Compound & Space group & System & Theory & Remark & Result \\
\hline
BaSr$_4$Mg & P4/mmm, no. 123 & - & r2SCAN & - & optical absorption per unit volume of a small spherical particle in water between 400 and 700 nm 52 μm²/μm³; optical absorption per unit volume of a small spherical particle in water between 700 and 1350 nm 8.8 μm²/μm³ \\
Cu2SiTe4 & P-42m & - & r2SCAN+rVV10 & - & density of electronic states at ε$_F$ 0.65 per eV per atom \\
MnSb$_2$F$_8$ & C2/m, no. 12 & - & r2SCAN+U+rVV10 & - & ⟨V$_{Bader}$⟩(Mn) 10.0 Å^3; ⟨V$_{Bader}$⟩(Sb) 17.4 Å^3; ⟨V$_{Bader}$⟩(F) 14.5 Å^3 \\
TiNbZn & P4/nmm, no. 129 & - & r2SCAN & - & energy width ΔE of the hyperbolic window 0.00 eV; mean imaginary part of the interband dielectric function from 800 to 2500 nm 54 \\
Hf$_3$Cu$_2$Zn$_3$ & P$\bar{6}$2m, no. 189 & - & r2SCAN & - & D(E$_F$) with spin-orbit interaction 0.78 per eV per atom; cohesive energy with SOC 3.95 eV/atom \\
Gd$_2$Zn(SO$_4$)$_2$(TeO$_3$)$_2$ & P$\bar{1}$, no. 2 & - & r2SCAN shifted to the HSE06 gap & - & refractive index in the long-wavelength limit 1.80; ε$_∞$ 3.25; RI at 589 nm 1.83; long-wavelength birefringence 0.077; optical anisotropy Δn (589 nm) 0.084; Abbe coefficient 49 \\
Sr$_2$InO$_3$F & P4/nmm, no. 129 & - & r2SCAN & - & ΔH$_f$ -2.8 eV/atom \\
FrLiCdS$_2$ & I$\bar{4}$m2, no. 119 & - & r2SCAN+rVV10 shifted to the HSE06 gap & - & E$_{onset}$ (direct absorption, α = 1/μm) 3.09 eV; calculated absorption edge offset above E$_g$ 0.09 eV; E$_{onset}$ (direct absorption, α = 10/μm) 4.11 eV; direct contribution to the absorption coefficient at 589 nm 0.00 per μm; η$_{max}$ of an ideal 0.5 μm thick solar cell (direct transitions only) 3.8 % \\
CoIr$_3$ & Pmm2, no. 25 & - & r2SCAN & - & nearest-neighbour bond length d(Co–Ir) 2.65 Å; NN Ir–Ir separation 2.67 Å \\
MgCu$_5$ & C2/m, no. 12 & - & r2SCAN & metallic, and in good metals electrons carry most of the heat & bulk/shear modulus ratio 2.68; v$_l$ 4.95 km s⁻¹; sound velocity v$_T$ (shear mode) 2.47 km s⁻¹; Debye sound velocity v$_D$ 2.77 km s⁻¹; Debye temp. 357 K; lower limit of lattice thermal conductivity 1.0 W m-1 K-1 \\
YCu6Al6 & Immm & - & r2SCAN & - & zz component of the Y electric-field-gradient tensor in its principal axis system -0.83 ×10²¹ V/m²; quadrupole asymmetry parameter for yttrium 0.44 \\
Hf4NbZn3 & P4/mmm & - & r2SCAN & elastically unstable & ρ 11.3 g/cm³ \\
Ag$_2$NiO$_2$ & C2/m, no. 12 & - & r2SCAN & - & ρ 8.53 g/cm³ \\
Cs2GdHoSe4 & P-3m1 & - & r2SCAN+rVV10 & - & ΔH$_f$ -2.0 eV/atom \\
LiGdRhSb & F$\bar{4}$3m, no. 216 & - & r2SCAN & - & average partial charge on lithium by Bader partitioning 0.85 e; average partial charge on gadolinium by Bader partitioning 1.33 e; average partial charge on rhodium by Bader partitioning -1.23 e; average partial charge on antimony by Bader partitioning -0.95 e \\
Rb$_4$RuH$_6$ & R$\bar{3}$c, no. 167 & 99Ru Mössbauer resonance & r2SCAN & - & Ru isomer shift δ (vs. Ru metal) -0.40 mm/s; eQV_zz(Ru) -0.02 mm/s; zz component of the Ru electric-field-gradient tensor in its principal axis system -0.26 ×10²¹ V/m²; quadrupole asymmetry parameter for ruthenium 0.00 \\